Simulation summary

Ag$_{2}$CoLa$_{4}$ in C2/m, monoclinic was studied in r²SCAN (remark: doubtful: it includes the strain energy of another functional's geometry), where its ΔH$_{f}$ equals -0.11 eV atom⁻¹.

Ca2CoAu3 in C2/m was studied in HSE06, where its atomic volume equals 20.8 Å^3/atom.

Within PBEsol, Al$_{5}$Ni$_{2}$Rh in Imm2, orthorhombic is found to have a DOS within ~0.2 eV of E$_{F}$ of 0.313 states/eV per atom.

Within HSE06, AlGa$_{4}$InN$_{6}$ in R3, rhombohedral (+2% isotropic strain within the (11$\bar{2}$0) plane) is found to have a unit-cell edge length a of 5.660 Å, a c-axis length of 16.00 Å, a volumetric mass density of 5.758 g/cc, a ⟨d$_{NN}$⟩ of 1.950 Å, a d$_{min}$(Ga–first shell) of 1.947 Å and a longest center-to-vertex distance in the Ga coordination polyhedron of 2.018 Å.